Calculated properties

## Ta2PdSe6 [#12], (20-1) surface, Se termination above 2 Se
r2SCAN+rVV10 results
surface energy per unit area: 0.19 J m-2

## Ba5Nb2O9(O2) [#15], (001) surface, a half layer of O termination above Ba
DFT-r2SCAN results
surface energy per unit area: 0.58 J m-2

## Ag2InGaO4 [P-3m1], (01-11) surface, ending in half a plane of Ga over O
DFT-r2SCAN results
surface energy per unit area: 0.95 J m-2

## Rb2PdSe2 [#71], (001) surface, Rb termination above PdSe2
r2SCAN+rVV10 results
surface energy per unit area: 0.50 J m-2

## Ti5CuSb3 [#193], (10-11) surface, a half layer of Ti2Cu termination above Sb
DFT-r2SCAN results
surface energy per unit area: 1.60 J m-2

## BaW2O6 [#12], (001) surface, a half layer of Ba termination above 3 O
r2SCAN+U results
surface energy per unit area: 0.72 J m-2

## PdNF [#2], (100) surface, F termination above Pd
r2SCAN+rVV10 results
surface energy per unit area: 0.60 J m-2

## CsOH·3H2O [#14], (001) surface, H termination above H
r2SCAN+rVV10 results
surface energy per unit area: 0.31 J m-2

## La5Sb3Br [#193], (0001) surface, a half layer of La2Br termination above La3Sb3
r2SCAN+rVV10 results
surface energy per unit area: 0.95 J m-2

## Ti5VC3 [#12], (001) surface, a half layer of C termination above Ti, Ti2C and V
DFT-r2SCAN results
surface energy per unit area: 2.73 J m-2

## Sr2RhF7 [#14], (001) surface, Sr termination above F, F and F
DFT-r2SCAN results
surface energy per unit area: 0.62 J m-2

## AlCrTaO6 [#102], (110) surface, 3 O termination above Al2Cr2Ta2O6
DFT-r2SCAN results
surface energy per unit area: 0.86 J m-2

## La5Ru2 [#15], (110) surface, La termination above Ru
DFT-r2SCAN results
surface energy per unit area: 0.82 J m-2

## CoPd3Cu2 [P4/mmm], (100) surface, ending in half a plane of CoCu2 over 3 Pd
DFT-r2SCAN results
surface energy per unit area: 1.82 J m-2

## β-manganese tetraborate, (100) surface, O termination above B
r2SCAN+U results
surface energy per unit area: 0.91 J m-2

## BiIn2Te4 [#126], (101) surface, a half layer of Te termination above a half layer of In, a half layer of Te and Te
r2SCAN+rVV10 results
surface energy per unit area: 0.37 J m-2

## copper germanate [#148], (10-11) surface, Cu termination above 2 O
DFT-r2SCAN results
surface energy per unit area: 0.63 J m-2

## La5Rh2 [C2/c], (001) surface, ending in LaRh over La
DFT-r2SCAN results
surface energy per unit area: 0.90 J m-2

## cadmium sulphide [#186], (21-30) surface, CdS termination above CdS
r2SCAN+rVV10 results
surface energy per unit area: 0.68 J m-2

## TbSb [Fm-3m], (110) surface, ending in TbSb over TbSb
r2SCAN+rVV10 results
surface energy per unit area: 1.34 J m-2

## V3Te [#223], (100) surface, a half layer of V termination above V2Te
DFT-r2SCAN results
surface energy per unit area: 1.95 J m-2

## ZnSe [R3m], (11-20) surface, ending in ZnSe over ZnSe
DFT-r2SCAN results
surface energy per unit area: 0.41 J m-2
expt.: ZnSe (F-43m): surface energy 0.6 J/m² ((110) face, fracture energy, fracture experiments)

## Pr3NS3 [Pnma], (101) surface, ending in half a plane of S over half a plane of S and Pr
DFT-r2SCAN results
surface energy per unit area: 0.62 J m-2

## La2AgP2O [#12], (20-1) surface, La termination above P
DFT-r2SCAN results
surface energy per unit area: 1.03 J m-2